| compound | space group | functional | magnetic moment [μB per atom] |
|---|---|---|---|
| Hf$_3$FeSi$_3$ | Cmcm | r²SCAN | 0.00 |